Compound  Symmetry  Theory  Remark  Pugh's ratio B/G  Longitudinal wave velocity [km/s]  S-wave velocity VS [km/s]  vm [km/s]  θD [K]  κph,min [W/(m·K)]
EuO4PRb  Pnma  DFT (r2SCAN)  -  2.46  4.26  2.19  2.45  298  0.80
NbPd2Zn3  P4/mmm  DFT (r2SCAN)  metallic, and in good metals electrons carry most of the heat  2.81  4.96  2.44  2.74  333  0.92
InRbSe4Y2  P-6m2  r2SCAN+rVV10  -  1.73  3.88  2.21  2.46  238  0.49
AlCoHfRu  F-43m  DFT (r2SCAN)  -  1.71  5.85  3.35  3.73  457  1.2
CCo2PY  Cmcm  DFT (r2SCAN)  metallic, and in good metals electrons carry most of the heat  1.72  6.82  3.90  4.34  556  1.5
LaOSbZn  R-3m  DFT (r2SCAN)  -  3.53  3.90  1.77  1.99  212  0.53
AsCuIn2S2  I-4m2  DFT (r2SCAN)  -  2.51  4.48  2.28  2.56  266  0.61
Hf3Ir2Zn  Cmmm  DFT (r2SCAN)  metallic, and in good metals electrons carry most of the heat  2.99  4.11  1.98  2.22  255  0.67